Calculated properties

Q: What does r2SCAN meta-GGA give for Al<sub>7</sub>Ag<sub>2</sub>La<sub>2</sub>Sr (C2/m)?
A: The near-Fermi-level density of states (DOS, window half-width ≈ 0.4 eV) is 0.409 states/eV per atom.

Q: What does r2SCAN+rVV10 give for a neutral cobalt vacancy defect (Vac<sub>Co</sub>) in Sn<sub>2</sub>CuCo (P-6m2) (supercell size: 32 atoms)?
A: The near-Fermi-level density of states (DOS, window half-width ≈ 0.4 eV) is 0.622 states/eV per atom.

Q: What does OFR2 give for V4Cr5 (I4/mmm)?
A: The near-Fermi-level density of states (DOS, window half-width ≈ 0.2 eV) is 0.770 states/eV per atom.

Task: estimate the HSEsol result for IrF<sub>3</sub> (iridium(III) fluoride) (R-3c).
Answer: calculated minimum direct band gap 3.233 eV

Q: What does r2SCAN meta-GGA give for a neutral potassium vacancy defect (Vac<sub>K</sub>) in KH<sub>2</sub>CoPO<sub>5</sub> (Pmn2<sub>1</sub>) (supercell size: 40 atoms)?
A: The net spin magnetic moment per cell is 13 Bohr magnetons and the highest spin magnetic moment among all atomic sites is 2.796 Bohr magnetons.

Q: What does DFT-LDA give for IrY<sub>3</sub>(100) (Pnma) (7.2 Å thick layer)?
A: The near-Fermi-level density of states (DOS, window half-width ≈ 0.2 eV) is 1.303 states/eV per atom.

Q: What does r2SCAN meta-GGA give for SnCuNb(010) (Pnma) (3.9 Å thick layer)?
A: The near-Fermi-level density of states (DOS, window half-width ≈ 0.2 eV) is 0.642 states/eV per atom.

Task: estimate the DFT (PBEsol) result for Ni<sub>2</sub>CoTe<sub>2</sub>(010) (Ibam) (20.7 Å thick layer).
Answer: near-Fermi-level density of states (DOS, window half-width ≈ 0.2 eV) 0.676 states/eV per atom

Q: What does HSE06 hybrid DFT give for Ni<sub>4</sub>PtFeMn<sub>4</sub>(110) (P4/m) (18.8 Å thick layer) (remark: doubtful: it includes the strain energy of another functional's geometry)?
A: The surface energy per unit area is 1.78 J m-2.

Q: What does HSE06 hybrid DFT give for a neutral germanium antisite on the tin site (Ge<sub>Sn</sub>) in SnGeBi<sub>2</sub>Te<sub>5</sub> (R3m) (36 atoms per supercell, pure elements as reference) (remark: doubtful: it includes the strain energy of another functional's geometry)?
A: The defect formation enthalpy ΔH<sub>f</sub> is 0.42 eV.

Task: estimate the DFT-LDA result for silver substituting for lead (Ag<sub>Pb</sub>) in ZnPbSe<sub>2</sub> (P6<sub>3</sub>mc) (sublattice concentration 1/8) (remark: doubtful: it includes the strain energy of another functional's geometry).
Answer: energy of substitution 1.76 eV

Q: What does LMBJ give for BaZrO<sub>3</sub> (barium zirconium oxide) (I4/mcm)?
A: The calculated largest gap near E<sub>F</sub> is 4.207 eV and the calculated HOMO-LUMO gap is 4.207 eV.
As measured, BaZrO3 (cubic perovskite, Pm-3m) has a band gap of 5.3 eV.

Q: What does HSE06 hybrid DFT give for a neutral copper antisite on the gold site (Cu<sub>Au</sub>) (12-fold site) in Sn<sub>2</sub>CuAu<sub>8</sub> (Immm) (supercell size: 33 atoms)?
A: The near-Fermi-level density of states (DOS, window half-width ≈ 0.4 eV) is 0.246 states/eV per atom.

Q: What does DFT-LDA give for oxygen substituting for nitrogen (O<sub>N</sub>) (3-fold site) in h-ditungsten trinitride (sublattice concentration 1/24) (remark: doubtful: it includes the strain energy of another functional's geometry)?
A: The energy of substitution is -3.16 eV.

Q: What does DFT-LDA give for SnPbSe<sub>2</sub>(100) (Cmmm) (10.6 Å thick layer) (remark: doubtful)?
A: The vacuum work function is 4.55 eV.

Q: What does SOGGA give for a neutral Ti-on-Zn antisite in TiRh5Zn2 (I4/mmm) (32-atom cell)?
A: The near-Fermi-level density of states (DOS, window half-width ≈ 0.4 eV) is 0.674 states/eV per atom.